First-principles data

- 3C-SiC in F-43m, Cl on C's site: G0W0 from r²SCAN + r²SCAN relaxation energies (remark: an unsure finite-size correction; not converged with the cell's size; not checked against measurements) transition level above valence band (+3/+2) 1.46 eV
- CCHCHCHC* → CCHCHCC* + H* on Ru(10-15): rev-vdW-DF2 (remark: this method missed its lab check) activation barrier from the adsorbed reactant 0.88 eV
- fluorinated α-Al2O3(0001), with 10.2 F per nm², reaction Al(HCOO)3* → Al vacancy + Al(HCOO)3(g) at a top Al atom (originally bonded to 3 F and 3 O), in a rebuilt form of the surface, 1.37 nm² cell: HSE06-D3(BJ)//r²SCAN+rVV10 (remark: not checked against measurements; the starting site has a lower form; the surface has many rebuilt forms, and lower ones may exist) desorption energy of the etch product 5.52 eV
- dried amorphous SiO2, with strained, exposed Si and 1.4 free OH per nm², Hf atom (in HfI4; bonded to 4 I, and to O of the surface) of reacted HfI4 (inserted into a surface Si-O bond), coverage 0.69 per nm²: PBEsol ΔSCF on r²SCAN+rVV10 geometries (remark: its lab check passed, but had no case like this; one small patch, and a learned potential made the glass; the surface is metastable, as it has a lower form; its calibration, in a metal, may not carry over; other products may be lower; less sure for a transition metal in a compound) core-level Hf 4f7/2 binding energy (from the vacuum level of the adsorbate-free surface, calibrated to one measured line) 22.35 eV
- Mo_6 cluster on the clean ZrN(100) surface, not reacted with the substrate: DFT-PBEsol (remark: the same calculation in r2SCAN+rVV10 missed its lab check) energy of the heaped or upright form less the flat-lying form -0.32 eV
- the asymmetric 45.0° tilt grain boundary about [110], (-2 2 7)/(-5 5 3) in CsCl-type NiAl: DFT-r2SCAN (remark: not checked against measurements) grain boundary energy 1.16 J/m²
- Mo in place of one Ni atom 4.4 Å below the Ni-terminated δ-Ni2Si(100) surface, axes b < a < c: rev-vdW-DF2 height of Mo above the clean surface's top atoms -4.24 Å, displacement of Mo from the lattice site 0.17 Å, distance from Mo to the nearest Si 2.47 Å, distance from Mo to the nearest Ni 2.62 Å, Bader charge of Mo 0.36 e, largest displacement of a host atom 0.26 Å
- InGaZnO4 (IGZO) in #10, P_{O} center, cation-ordered structure, O site coordinated by 2 Ga + 2 Zn, average distance 2.03 Å, total magnetic moment 0 μB for q = +1 and 1 μB for q = 0, metastable configuration for q = +1: DFT-r2SCAN (remark: one charge is never the lowest (negative U); one vibration describes it poorly; from an extrapolated curve; such values missed their lab check) Huang Rhys factor (charge 0, from the geometry of charge +1) 110
- gas-phase reaction Al(iPr-amd)(CH3)2 → Al(CH3CH(CH3)NC(CH2)NCH(CH3)CH3)(CH3) + CH4, iPr-amd: N,N'-diisopropylacetamidinate: PBE0-D3(BJ) magnitude of the transition state's imaginary frequency 1312 cm-1, C-H distance in the transition state (breaking bond) 1.543 Å, Al-C distance in the transition state (breaking bond) 2.243 Å, C-H distance in the transition state (forming bond) 1.391 Å
- aqueous conversion of [Mg(C4H4O6)(H2O)5] (octahedral, singlet, ligand bound by 1 carboxyl O, protonated at alcohol O ×2) to [Mg(C4H4O6)(H2O)4] (octahedral, singlet, ligand bound by 1 alcohol OH and 1 carboxyl O, protonated at alcohol O and coordinated alcohol O), balanced by liquid water; ligand, in any protonation state: L-tartrate: ωB97M-V/SMD//B3LYP-D4 with no outer waters (remark: not checked against measurements) standard Gibbs energy change at 25 °C 1.8 kJ/mol
- pristine monoclinic HfO2(001), Si atom (in C3H9Si; bonded to 3 C, and to O of the surface) of reacted SiMe3Cl (split into C3H9Si (on O) and Cl (on Hf)), surface coverage 0.95 nm⁻²: HSE06 ΔSCF on r²SCAN+rVV10 geometries (remark: not checked against measurements; the surface is metastable, as it has a lower form; other products may be lower) core-level Si 2p3/2 binding-energy shift (relative to Si bonded to 3 C and Cl in gaseous SiMe3Cl) -0.74 eV
- the gas-phase reaction HfCp2Cl2 + Si(OH)(CH3)(OSiH3)2 → Hf(OSi(CH3)(OSiH3)2)Cp2Cl + HCl, second reactant: a molecular model of a silanol beside a methyl; surface modeled: a low-k organosilicate: transition-state theory with Eckart tunneling on ωB97M-V//ωB97X-D3(BJ) (remark: not checked against measurements; overstated, as the saddle lies below the reactants) log10 of the rate constant in cm³ molecule⁻¹ s⁻¹ (100 °C, high-pressure limit) -16.4, log10 of the rate constant in cm³ molecule⁻¹ s⁻¹ (200 °C, high-pressure limit) -16.8, log10 of the rate constant in cm³ molecule⁻¹ s⁻¹ (300 °C, high-pressure limit) -16.9, log10 of the rate constant in cm³ molecule⁻¹ s⁻¹ (400 °C, high-pressure limit) -17.0
- bond scission in CHNH* yielding HCN* + H* on Si-terminated HfSi(210) (axes chosen so that b < c < a): rev-vdW-DF2 N-H distance in the transition state (breaking bond) 1.51 Å, magnitude of the transition state's imaginary frequency (rigid slab) 1248 cm-1, net Bader charge on the adsorbate in the transition state -1.71 e, zero-point correction to the forward barrier -0.22 eV
- gaseous Ir(MeCp)(cod), name: (1,5-cyclooctadiene)(methylcyclopentadienyl)iridium: ωB97X-D3(BJ) shortest Ir-C distance (center to ligand) 2.091 Å, longest Ir-C distance (center to ligand) 2.278 Å, MeCp-Ir-cod angle 180 degrees
- the gas-phase ligand exchange Ta(CH3)3Cl2 + AlH3 → TaH(CH3)2Cl2 + AlH2(CH3): r²SCAN-D4//ωB97X-D3(BJ) (remark: not checked against measurements) reaction enthalpy at 298 K -8.3 kJ/mol
- an isolated pair of neutral Ni and Ba atoms, lowest electronic state found, head-on collision, by centre-of-mass energy: scalar-relativistic PBE0 (remark: not checked against measurements) distance of closest approach (at 1000 eV) 0.635 Å, distance of closest approach (at 3000 eV) 0.4554 Å
- clean copper (111) surface, reaction HfCl4 → HfCl3* + Cl* at a full inhibitor layer of pyridine (bound by pyridine → C5H4N* + ½ H2; 4.7 per nm²), less one molecule per cell,, at a gas pressure of 10 Pa, in a 1.48 nm² simulation cell: transition-state theory on optB88-vdW//r²SCAN+rVV10 (remark: not checked against measurements; from a constrained structure, not a true saddle; the inhibitors move aside, over an unknown barrier; the top may be a constrained point on the way into the layer; with estimated vibrations) Arrhenius activation energy of the reaction from the adsorbed state (250 °C) 0.19 eV, log10 of the rate constant of the reaction from the adsorbed state in s⁻¹ (250 °C) 11.7, log10 of the forward rate per site in s⁻¹, ignoring the reverse reaction (250 °C) 4.0
- gas-phase reaction Al(tBu)Cl2 → AlHCl2 + Me2C=CH2: transition-state theory on r²SCAN-D4//PBE0-D3(BJ) (remark: not checked against measurements) log10 of the high-pressure rate constant in s⁻¹ (200 °C) -2.8, log10 of the high-pressure rate constant in s⁻¹ (300 °C) -0.2, log10 of the high-pressure rate constant in s⁻¹ (400 °C) 1.7
- the reaction CHCHC(O)CCHC* → CCHC(O)CCHC* + H* on Mo(110): rev-vdW-DF2 (remark: not checked against measurements) reaction energy (each species adsorbed separately) -0.16 eV
- gas-phase abstraction Ni(tmeda)Cl2 + H → Ni(CH3N(CH2)CH2CH2N(CH3)CH3)Cl2 + H2, tmeda: tetramethylethylenediamine: transition-state theory with Eckart tunneling on PW6B95-D3(BJ)//ωB97X-D3(BJ) (remark: not checked against measurements; spin-contaminated) log10 of the rate constant in cm³ molecule⁻¹ s⁻¹ (100 °C, high-pressure limit) -17.2, log10 of the rate constant in cm³ molecule⁻¹ s⁻¹ (200 °C, high-pressure limit) -16.1, log10 of the rate constant in cm³ molecule⁻¹ s⁻¹ (300 °C, high-pressure limit) -15.4, log10 of the rate constant in cm³ molecule⁻¹ s⁻¹ (400 °C, high-pressure limit) -14.8
- clean TiN(100) surface, MoOCl4 adsorbed on a full inhibitor layer of bis(dimethylamino)dimethylsilane (bound by SiMe2(NMe2)2 → SiC4H12N* + C2H6N*; 1.1 per nm²), 1.78 nm² of surface per supercell: transition-state theory on rev-vdW-DF2//r²SCAN+rVV10 (remark: not checked against measurements; with estimated vibrations) Arrhenius activation energy of molecular desorption (400 °C) 4.64 eV, log10 of the rate constant of molecular desorption in s⁻¹ (250 °C) -25.9, log10 of the rate constant of molecular desorption in s⁻¹ (400 °C) -15.9, log10 of the rate constant of molecular desorption in s⁻¹ (550 °C) -9.5
- CoSi2 (cobalt disilicide) in #225, freestanding 1.84-nm-thick (111)-oriented thin film, slab of 18 atomic layers cleaved to leave Si 0.77 Å above the underlying Co plane on each face, upper face carrying an ordered array of 8.2 O adatoms per nm²: RPBE on rescaled r²SCAN geometries density of states at the Fermi level (per atom of the conductor) 0.459 states/(eV atom)
- gaseous CF3OCF3, name: bis(trifluoromethyl) ether: B2GP-PLYP-D3(BJ)//ωB97X-D3(BJ) vertical ionization energy 14.32 eV, adiabatic ionization energy 13.02 eV
- polar orthorhombic (Pca21) HfO2 with Ti on 12.5% of the cation sites, (111) film at +2% biaxial strain, one quasi-random Hf28Ti4O64 cell, single domain, axis 1 the long one and 3 along the polarization as counted from fluorite: DFT-r2SCAN (remark: not checked against measurements) piezoelectric constant e33 -4.04 C/m², piezoelectric constant e31 -6.65 C/m², piezoelectric constant e32 -3.79 C/m², piezoelectric constant e15 -0.80 C/m², piezoelectric constant e24 0.44 C/m²
- the gas-phase abstraction SiH3CH3 + OH → SiH3CH2 + H2O: r²SCAN-D4//ωB97X-D3(BJ) (remark: the same calculation in ωB97M-V missed its lab check on activation energies) activation enthalpy at 298 K (from separated reactants, doublet path) -21.1 kJ/mol
- the aqueous cleavage of the Si-C bond of Si(CH2SiH3)2F-CH2SiH3 (a cluster model of SiC or SiCO) by acid hydrolysis with H3O⁺, 3 further explicit waters, etchant at 1 mol/L, direct path with no adduct: B3LYP-D4/C-PCM (remark: this method missed its lab check; probably too high, as the hydronium must stay beside the bond) Gibbs energy rise at 25 °C (between the two points that set ωB97M-V's barrier) 175.5 kJ/mol
- the reaction SiH* → H* + Si* on Si-terminated Mo3Si(110): rev-vdW-DF2 (remark: this method missed its lab check) activation barrier from the adsorbed reactant 0.29 eV
- gaseous Si(nBu)F3⁺, doublet, cation of: butyltrifluorosilane: ωB97X-D3(BJ) zero-point energy 3.520 eV
- SiO2 on Si0.75Ge0.25(001) with the in-plane lattice parameter of the Si0.75Ge0.25 fixed to that of Si, Si dangling bond (backed by two Si and one Ge, a model of the Pb1 centre) near the interface, 1.0 Å from interface 1 on the Si0.75Ge0.25 side: HISS (remark: one site in one model; the same calculation in HSE06 failed its lab check on Si and SiC) transition level above valence band of Si0.75Ge0.25 (0/-1) 1.11 eV
- aqueous-phase Ga–O bond scission via O-attack of NH2OH on the Ga2O3 model cluster Ga(OH)2(H2O)-OGa(OH)2(H2O), 3 additional explicit water molecules, 1 M etchant, pathway in which the metal first binds the incoming group: ωB97M-V/C-PCM//B3LYP-D4 (remark: this method missed its lab check; includes the metal's uptake of water; the metal may hold too few waters; forms with a further bridge, which can be much lower, were left out) Gibbs energy of the reactant complex relative to the separated reactants (25 °C) -28.9 kJ/mol, Gibbs energy of the first transition state relative to the separated reactants (Ga-O forms and H transfer, 25 °C) 13.0 kJ/mol, Gibbs energy of the first intermediate relative to the separated reactants (with the bond whole and a new group other than water on the metal, 25 °C) 2.0 kJ/mol, Gibbs energy of the second transition state relative to the separated reactants (2 H transfers, 25 °C) 15.1 kJ/mol, Gibbs energy of the second intermediate relative to the separated reactants (with the bond whole and a new group other than water on the metal, 25 °C) -23.7 kJ/mol, Gibbs energy of the third transition state relative to the separated reactants (Ga-O breaks, 25 °C) 3.3 kJ/mol
- clean tungsten (110) surface, reaction [C4H10O3P]H* + MoO2Cl2 → [C4H10O3P]MoOCl2(OH)* at a full inhibitor layer of butylphosphonic acid (bound by BuPO3H2 → PC4H10O3* + ½ H2; 5.4 per nm²), at a gas pressure of 10 Pa, in a 1.48 nm² simulation cell: transition-state theory on rev-vdW-DF2//r²SCAN+rVV10 (remark: not checked against measurements; the adsorbed precursor is ionized, so this holds only at about one per cell; with estimated vibrations) Arrhenius activation energy of the reaction from the adsorbed state (400 °C) 0.98 eV, log10 of the rate constant of the reaction from the adsorbed state in s⁻¹ (400 °C) 4.3, log10 of the forward rate per site in s⁻¹, ignoring the reverse reaction (400 °C) -2.2
- GaP (gallium phosphide), Cl_{P} center, Δμ_i = 0 for all elements, relative to the elemental phases: DFT-HSE06 (remark: not checked against measurements) formation energy with Fermi level in mid gap 1.44 eV, most stable charge with Fermi level in mid gap 2 e, formation energy with Fermi level at valence band top (charge +2) -0.82 eV, formation energy with Fermi level at valence band top (charge 0) 2.25 eV, formation energy with Fermi level at valence band top (charge -2) 6.72 eV